Sc$_6$YSe$_8$ in Fm-3m | DFT (r2SCAN) | lowest plasma energy ħω_p over all polarisations: 4.13 eV | ratio of the second-largest to the largest principal plasma energy: 1 | solar absorptivity of a planar surface: 51 % | luminous transmittance in daylight (10 nm film): 90 % | −ε$_1$/ε$_2$ at 633 nm: 0.00 | reflectivity at 633 nm: 12 %
Sr2Ag4Nb3O10 in Cmmm | r²SCAN+rVV10 | lowest plasma energy ħω_p over all polarisations: 0.14 eV | ratio of the second-largest to the largest principal plasma energy: 0.85 | solar absorptivity of a planar surface: 68 % | luminous transmittance in daylight (10 nm film): 85 % | −ε$_1$/ε$_2$ at 633 nm: 0.00 | reflectivity at 633 nm: 15 %
Ba3AgBi4O12 in Im-3m | DFT (r2SCAN) | lowest plasma energy ħω_p over all polarisations: 3.94 eV | ratio of the second-largest to the largest principal plasma energy: 1 | solar absorptivity of a planar surface: 50 % | luminous transmittance in daylight (10 nm film): 93 % | −ε$_1$/ε$_2$ at 633 nm: 0.00 | reflectivity at 633 nm: 1 %
Ho$_3$AsSeS in Imm2 | r²SCAN+rVV10 | lowest plasma energy ħω_p over all polarisations: 4.79 eV | ratio of the second-largest to the largest principal plasma energy: 0.94 | solar absorptivity of a planar surface: 41 % | luminous transmittance in daylight (10 nm film): 83 % | −ε$_1$/ε$_2$ at 633 nm: 0.97 | reflectivity at 633 nm: 46 %
TaHg$_2$Bi$_2$O$_4$F$_4$ in P2$_1$/c | r²SCAN+rVV10 | lowest plasma energy ħω_p over all polarisations: 0.02 eV | ratio of the second-largest to the largest principal plasma energy: 0.66 | solar absorptivity of a planar surface: 64 % | luminous transmittance in daylight (10 nm film): 83 % | −ε$_1$/ε$_2$ at 633 nm: 0.00 | reflectivity at 633 nm: 37 %
Zn15Al4O20 in I-4 | DFT (r2SCAN) | lowest plasma energy ħω_p over all polarisations: 1.81 eV | ratio of the second-largest to the largest principal plasma energy: 1 | solar absorptivity of a planar surface: 66 % | luminous transmittance in daylight (10 nm film): 98 % | −ε$_1$/ε$_2$ at 633 nm: 0.00 | reflectivity at 633 nm: 0.00 %
GaPtMg$_2$ in F-43m | DFT (r2SCAN) | lowest plasma energy ħω_p over all polarisations: 6.91 eV | ratio of the second-largest to the largest principal plasma energy: 1 | solar absorptivity of a planar surface: 37 % | luminous transmittance in daylight (10 nm film): 31 % | −ε$_1$/ε$_2$ at 633 nm: 0.00 | reflectivity at 633 nm: 37 %
Tm$_3$S$_4$ in Cmmm | r²SCAN+rVV10 | lowest plasma energy ħω_p over all polarisations: 3.47 eV | ratio of the second-largest to the largest principal plasma energy: 0.98 | solar absorptivity of a planar surface: 59 % | luminous transmittance in daylight (10 nm film): 90 % | −ε$_1$/ε$_2$ at 1064 nm: 5.07 | reflectivity at 1064 nm: 83 %
Li5Cu12Al12 in I-43m, wavelength: 1240, thickness: 10 | DFT (r2SCAN) | lowest plasma energy ħω_p over all polarisations: 3.43 eV | ratio of the second-largest to the largest principal plasma energy: 1 | reflectivity at 1240 nm: 82 % | −ε$_1$/ε$_2$ at 1240 nm: 0.62 | CIE 1976 lightness (L*): 87 | red–green coordinate a*: 6
Hg$_2$TeF$_5$ in Cm, wavelength: 633, thickness: 10 | DFT (r2SCAN) | lowest plasma energy ħω_p over all polarisations: 0.03 eV | ratio of the second-largest to the largest principal plasma energy: 0.73 | transparency bandwidth above the lowest plasmon energy: 3.04 eV | reflectivity at 633 nm: 32 % | −ε$_1$/ε$_2$ at 633 nm: 0.00 | CIE 1976 lightness (L*): 60
Ba4Bi3HgO12 in R-3 | r²SCAN+rVV10 | lowest plasma energy ħω_p over all polarisations: 1.21 eV | ratio of the second-largest to the largest principal plasma energy: 1 | solar absorptivity of a planar surface: 76 % | luminous transmittance in daylight (200 nm film): 4 % | −ε$_1$/ε$_2$ at 555 nm: 0.00 | reflectivity at 555 nm: 17 %
YLaB$_4$C$_4$ in P4/mbm | DFT (r2SCAN) | lowest plasma energy ħω_p over all polarisations: 4.06 eV | ratio of the second-largest to the largest principal plasma energy: 1 | solar absorptivity of a planar surface: 52 % | luminous transmittance in daylight (10 nm film): 63 % | −ε$_1$/ε$_2$ at 633 nm: 0.00 | reflectivity at 633 nm: 29 %